Computed values

Formula; Space group; System; Functional; Remark; Result; experiment
niobium trialuminide (NbAl3); I4/mmm; one H atom captured by the Al monovacancy, most favorable of the nonequivalent Al sites, H surrounded by 2 Nb and 2 Al atoms; r²SCAN; not checked against measurements; binding energy of interstitial H to the vacancy (positive if they attract, without zero-point energy) 0.85 eV; -
one Fe atom on free-standing pristine monolayer h-BN; -; -; rev-vdW-DF2 on r2SCAN+rVV10 geometries; the same calculation in r2SCAN+rVV10 missed its lab check; "binding energy (at its deepest site, against the free atom, positive if bound) 0.29 eV; energy relative to the free atom (at the transition state for passing through) 4.33 eV"; -
H3PO4-induced Si–O bond breaking in SiF3-OAs(OH)2, a model compound for arsenic-doped oxide (AsSG), in water; -; extra explicit waters: 3, etchant: 1 M, mechanism: associative; PBE0-D3(BJ)/SMD//B3LYP-D4; "this method missed its lab check; in ωB97M-V/SMD it lies below a neighboring minimum, so is no barrier from that side; a structure keeps a stray imaginary mode"; Gibbs energy of the third transition state relative to the separated reactants (H transfer, 25 °C) 24.1 kJ/mol; -
a-InGaZnO4 obtained at a quenching rate of 270 K ps⁻¹; -; "In atom (bonded to 5 O; 3.97 Å from the defect) at an O vacancy (charge 0; the missing O was bonded to 1 In, 1 Ga and 2 Zn; nearest metals Ga at 1.7 Å, In at 1.8 Å, Zn at 2.5 Å, Zn at 2.6 Å and Ga at 3.4 Å)"; HSE06 on r2SCAN geometries; "such values missed their lab check, which had only other elements; a learned potential made the glass"; quadrupole coupling C_Q of ¹¹⁵In 202 MHz; -
bare GaN(10-10); -; "O atom (in ClMoO2; bonded to Mo, and to Ga of the surface) of the adsorbed product of the step MoO2Cl2 → MoO2Cl* + Cl*, coverage 1.01 per nm²"; PBEsol ΔSCF on r2SCAN+rVV10 geometries; "not checked against measurements; the product may have lower forms; less sure, as electrons probably drifted into a level that the hole pulls down"; core-level O 1s binding-energy shift (relative to O bonded to Mo in gaseous MoO2Cl2) -2.68 eV; -
MoO2Br/Mo(321); -; -; rev-vdW-DF2; "this method missed its lab check on binding energies; some starts fell apart, so it may be short-lived"; "harmonic free energy of adsorption at 10 Pa (200 °C) -5.35 eV; harmonic free energy of adsorption at 10 Pa (300 °C) -5.05 eV; harmonic free energy of adsorption at 10 Pa (400 °C) -4.75 eV"; -
reaction of aqueous HF with Ga(OH)2(H2O)-OIn(OH)2(H2O) (a model cluster for oxides of In, Ga, Zn or Sn, including IGZO and ITO) that breaks the Ga-O bond; -; pathway with the entering group first bound to the metal, at 1 M etchant with 3 more explicit waters; ωB97M-V/C-PCM//B3LYP-D4; "this method missed its lab check; the metal has fewer neighbors than in many solids, so may react far more easily than its film; the metal may hold too few waters; ωB97M-V's barriers on metals are below measured ones; forms with a further bridge, which can be much lower, were left out"; "Gibbs energy barrier at 25 °C (largest rise from the reactants or any minimum reached first) 30.1 kJ/mol; log10 of the Eyring rate per bond in s⁻¹ (25 °C, 1 mol/L of etchant) 7.5"; -
AlN(0001), with NH2 on three in four of the top Al atoms and NH3 on the rest; -; MoOF4 adsorbed, 1.00 nm² cell; r2SCAN+rVV10; "includes a surface proton's move; the polar slab has an unscreened field"; "change in the cell's dipole moment on adsorption (positive if its positive end points outward) -1.33 e Å; zero-point correction to the adsorption energy 0.05 eV; harmonic entropy of adsorption (250 °C, 1 bar) -201 J/(mol K)"; -
gas-phase reaction ZnH2 → ZnH + H; -; -; a collision-limit estimate on PBE0-D3(BJ); not checked against measurements; "log10 of an upper bound on the high-pressure rate constant in s⁻¹ (200 °C) -18.0; log10 of an upper bound on the high-pressure rate constant in s⁻¹ (300 °C) -11.9; log10 of an upper bound on the high-pressure rate constant in s⁻¹ (400 °C) -7.6"; -
L21 ScCu2In; -; -; r²SCAN; -; lattice constant a 6.3628 Å; a = 6.362 Å (MnCu2Al type)
amorphous In-Zn mixed oxide with a molar In-to-Zn ratio of 1:1; -; "O atom (of a hydroxyl; neighbours Zn at 2.06 Å (which has 4 O), In at 2.28 Å (6 O), In at 2.29 Å (6 O); H at 0.972 Å; 0.97 Å from the defect) at interstitial H (charge +1; as a hydroxyl; nearest metals Zn at 2.5 Å, In at 2.6 Å, In at 2.6 Å, Zn at 2.6 Å and Zn at 2.9 Å), broadened by 1 eV, energy scale aligned to the experimental peak of ZnO"; LAK with a full core hole on r2SCAN geometries; "such values missed their lab check; a learned potential made the glass; includes a lasting rearrangement of the glass"; "onset of the O K-edge absorption (where the cross-section reaches 0.25 Mb) 533.60 eV; centroid of the O K-edge absorption (over 528 to 548 eV) 539.12 eV; peak energy of the O K-edge absorption (1st of 2 peaks) 535.4 eV; peak energy of the O K-edge absorption (2nd of 2 peaks) 539.0 eV"; -
Si-terminated C54 TiSi2(111) slab with F substituted at one Si site 4.4 Å below the surface; -; unit cell with a < b < c; rev-vdW-DF2; the clean surface is partly reconstructed; "height of F above the clean surface's top atoms -4.62 Å; displacement of F from the lattice site 0.67 Å; distance from F to the nearest Ti 2.08 Å; Bader charge of F -0.80 e; largest displacement of a host atom 0.20 Å"; -
the reaction CH3C(CH)NH2* → CH3C(CH)NH* + H* on Si-terminated CoSi2(111); -; -; optB88-vdW//rev-vdW-DF2; the same calculation in rev-vdW-DF2 missed its lab check; activation barrier from the adsorbed reactant 0.88 eV; -
SiO2-on-Si(001) system compressed by 1.5% along both in-plane axes; -; "O atom (bonded to 2 Si at 1.63 to 1.69 Å with an angle of 117°; 3.3 Å from the defect's centre; 0.5 Å into the Si from the interface) at a Si dangling bond (backed by three Si, a model of the Pb1 centre) (charge 0; spin moment 1 μB; 1.0 Å into the Si from the interface) in a stack"; PBEsol ΔSCF on HSE06 geometries; "atoms' shifts narrowly missed their lab check; one small model of the interface; includes this model's interface dipole"; "initial-state part of the O 1s shift (relative to the mean line inside the amorphous SiO2 without the defect) -0.11 eV; final-state (screening) part of the O 1s shift (relative to the mean line inside the amorphous SiO2 without the defect) -1.52 eV"; -
methylated amorphous SiO2 as a model for SiOCH, with 2.8 Si–CH3 nm⁻² and 1.4 OH nm⁻²; -; inhibitor layer of (diethylamino)trimethylsilane (bound by SiMe3(NEt2) + H* → SiC3H9* + C4H11N), 1.45 nm² surface unit cell; rev-vdW-DF2//r2SCAN+rVV10; "r2SCAN+rVV10 missed its lab check on layers' densities and losses; another form might fill its gaps; one patch of a glass that a learned potential made; the slab may have a lower form"; saturation coverage (until sites run out or further molecules gain over 0.5 eV less than the first) 0.7 molecules per nm²; -
amorphous HfO2 surface bearing 6.7 OH groups per nm²; -; "reaction O-H* + HfCp(NMe2)3 → O-Hf(C5H5)(NMe2)2* + HNMe2 (HfCp(NMe2)3 = (cyclopentadienyl)tris(dimethylamido)hafnium) at a full inhibitor layer of butylamine (bound by BuNH2 + OH* → C4H10N* + H2O; 4.2 per nm²), lateral cell area 1.19 nm², under 10 Pa of gas"; transition-state theory on rev-vdW-DF2//r2SCAN+rVV10; "not checked against measurements; a higher saddle may lie on the way; from a constrained structure, not a true saddle; one patch of a glass that a learned potential made; the true top may be higher; with estimated vibrations"; log10 of the rate constant of the reaction from the adsorbed state in s⁻¹ (250 °C) -22.5; -
reaction Ni(CH2CHCH2)(Cp)* → Ni(CH2CHCH)(Cp)* + H* on Al/Ni-terminated NiAl(110); -; -; RPBE//rev-vdW-DF2; this method puts whole depositions too far uphill; reaction energy (each species adsorbed separately) -0.02 eV; -
a Si dangling bond (backed by two Si and one O) near the interface of HfO2/SiO2 on Si(001); -; 0.5 Å into the Si from interface 4, the lower (001) face of Si against SiO2, total charge 0, reaction: Si• + H2 → Si-H + H; LC-ωPBE; "one path at one site in one model; the released atom ends up bonded, not free; the same calculation in HSE06 missed its lab check"; "energy of the initial state relative to the neutral dangling bond alone and H2 in the gas -0.11 eV; energy of the transition state relative to the neutral dangling bond alone and H2 in the gas 0.89 eV; reaction energy from separated reactants to separated products 0.79 eV"; -
antiferroelectric orthorhombic (Pbca) HfO2 doped with nitrogen at 6.25% of the anion sites and compensated by vacancies at 3.12% of the oxygen sites; -; Hf32O58N4 supercell, zero stress; GGA-PBEsol; not checked against measurements; energy relative to the polar Pca21 phase -1.6 meV per formula unit; -
the reaction AlFI3* → AlI3* + F* on Al-terminated Al3Ti(110); -; -; rev-vdW-DF2; "this method missed its lab check; the path may rise further; only an estimate, as no saddle converged; further bonds break past the saddle"; activation barrier from the adsorbed reactant 0.83 eV; -
tungstenite (tungsten disulphide); P63/mmc; complex formed by N substituting for S and Cl substituting for S, 2H polytype, at the measured lattice, charge 0, atom: N with 3 W at 2.00 to 2.01 Å, part of the defect; HSE06 ΔSCF on r2SCAN geometries; such values missed their lab check; core-level N 1s binding-energy shift (relative to N on S's site at charge -1) 0.72 eV; -
amorphous multicomponent oxide with In, Ga and Zn cations in a mole ratio of 5:1:3; -; "O atom (neighbours Ga at 1.84 Å (which has 4 O), In at 2.19 Å (6 O), In at 2.28 Å (6 O), Zn at 2.35 Å (5 O); 2.68 Å from the defect) at an O vacancy (charge +2; the missing O was bonded to 2 In and 1 Zn; nearest metals Zn at 2.2 Å, In at 2.3 Å, In at 2.7 Å, Zn at 3.2 Å and In at 3.3 Å)"; HSE06 on r2SCAN geometries; "such values missed their lab check; a learned potential made the glass"; "quadrupole coupling C_Q of ¹⁷O 3.39 MHz; field-gradient asymmetry η 0.62"; -
β1-Cu3Al; -; structure optimized with r2SCAN; r²SCAN; the lattice has imaginary phonons at 295 K in one or more functionals; product ρλ of resistivity and mean free path (constant mean free path) 7.16 ×10⁻¹⁶ Ω m²; -
surface decomposition of Al(CH3)I* to Al(CH3)* + I* on the Al termination of θ-CuAl2(001); -; -; r2SCAN+rVV10//rev-vdW-DF2; the same calculation in rev-vdW-DF2 missed its lab check; activation barrier from the adsorbed reactant 0.43 eV; -